Computed values

We ran LDA on the (100) face of Ge2Si3 [C2/c] (8.7 Å slab, dangling bonds saturated with H) and found that its electron affinity is 3.52 eV.